Calculations on the Ta-Nb-W compound Ta$_{4}$Nb$_{3}$W [Pmna, #53] with r2SCAN meta-GGA yield a Fermi-level DOS projected onto Ta 5d orbitals (per eV per Ta atom) of 1.04, a Fermi-level DOS projected onto Nb 4d orbitals (per eV per Nb atom) of 0.95 and a Fermi-level DOS projected onto W 5d orbitals (per eV per W atom) of 0.75.
With r2SCAN meta-GGA, we obtain for the yttrium carbide Y$_{4}$C$_{7}$ [P2$_{1}$/c, #14] a Fermi-level DOS projected onto Y 4d orbitals (per eV per Y atom) of 0.005 and a Fermi-level DOS projected onto C 2p orbitals (per eV per C atom) of 0.005.
Calculations on the hafnium silver gold nitride Hf$_{4}$AgAuN$_{2}$ [Amm2, #38] with r2SCAN meta-GGA yield a Fermi-level DOS projected onto Hf 5d orbitals (per eV per Hf atom) of 0.39, a Fermi-level DOS projected onto Ag 4d orbitals (per eV per Ag atom) of 0.035, a Fermi-level DOS projected onto Au 5d orbitals (per eV per Au atom) of 0.053 and a Fermi-level DOS projected onto N 2p orbitals (per eV per N atom) of 0.047.
Calculations on the Cu-Ag-Zn compound CuAg$_{2}$Zn$_{4}$ [P1, #1] with r2SCAN meta-GGA yield a Fermi-level DOS projected onto Cu 3d orbitals (per eV per Cu atom) of 0.062, a Fermi-level DOS projected onto Ag 4d orbitals (per eV per Ag atom) of 0.036 and a Fermi-level DOS projected onto Zn 3d orbitals (per eV per Zn atom) of 0.005.
With r2SCAN meta-GGA, we obtain for the Ta-V-W compound Ta$_{2}$VW$_{3}$ [P4/mmm, #123] a Fermi-level DOS projected onto Ta 5d orbitals (per eV per Ta atom) of 0.51, a Fermi-level DOS projected onto V 3d orbitals (per eV per V atom) of 0.90 and a Fermi-level DOS projected onto W 5d orbitals (per eV per W atom) of 0.72.
Calculations on Ag$_{3}$AsSe$_{4}$ [P$\bar{4}$3m, #215] with r²SCAN+rVV10 yield a Fermi-level DOS projected onto Ag 4d orbitals (per eV per Ag atom) of 0.19, a Fermi-level DOS projected onto As 4s orbitals (per eV per As atom) of 0.057, a Fermi-level DOS projected onto As 4p orbitals (per eV per As atom) of 0.022 and a Fermi-level DOS projected onto Se 4p orbitals (per eV per Se atom) of 0.45.
With r2SCAN meta-GGA, we obtain for tetragonal NdNi2Sn2 [I4/mmm] a Fermi-level DOS projected onto Nd 5d orbitals (per eV per Nd atom) of 0.87, a Fermi-level DOS projected onto Ni 3d orbitals (per eV per Ni atom) of 0.77, a Fermi-level DOS projected onto Sn 5s orbitals (per eV per Sn atom) of 0.044 and a Fermi-level DOS projected onto Sn 5p orbitals (per eV per Sn atom) of 0.34.
Calculations on cobalt digermanide (CoGe$_{2}$) [Cmce, #64] with r2SCAN meta-GGA yield a Fermi-level DOS projected onto Co 3d orbitals (per eV per Co atom) of 0.62, a Fermi-level DOS projected onto Ge 4s orbitals (per eV per Ge atom) of 0.041 and a Fermi-level DOS projected onto Ge 4p orbitals (per eV per Ge atom) of 0.13.
Calculations on the Y-Cu-Al compound YCu$_{2}$Al$_{5}$ [Immm, #71] with r2SCAN meta-GGA yield a Fermi-level DOS projected onto Y 4d orbitals (per eV per Y atom) of 0.52, a Fermi-level DOS projected onto Cu 3d orbitals (per eV per Cu atom) of 0.061 and a Fermi-level DOS projected onto Al 3p orbitals (per eV per Al atom) of 0.19.
With r2SCAN meta-GGA, we obtain for the Y-Ag-Sn compound YAgSn$_{2}$ [P4/mmm, #123] a Fermi-level DOS projected onto Y 4d orbitals (per eV per Y atom) of 0.54, a Fermi-level DOS projected onto Ag 4d orbitals (per eV per Ag atom) of 0.056, a Fermi-level DOS projected onto Sn 5s orbitals (per eV per Sn atom) of 0.067 and a Fermi-level DOS projected onto Sn 5p orbitals (per eV per Sn atom) of 0.38.
With r2SCAN meta-GGA, we obtain for the Sr-Fe-Rh compound Sr$_{2}$FeRh$_{2}$ [C2/c, #15] a Fermi-level DOS projected onto Sr 4d orbitals (per eV per Sr atom) of 0.28, a Fermi-level DOS projected onto Fe 3d orbitals (per eV per Fe atom) of 0.61 and a Fermi-level DOS projected onto Rh 4d orbitals (per eV per Rh atom) of 0.24.
Calculations on the thulium cobalt carbide TmCoC$_{2}$ [Amm2, #38] with r2SCAN meta-GGA yield a Fermi-level DOS projected onto Tm 5d orbitals (per eV per Tm atom) of 0.24, a Fermi-level DOS projected onto Co 3d orbitals (per eV per Co atom) of 0.82 and a Fermi-level DOS projected onto C 2p orbitals (per eV per C atom) of 0.13.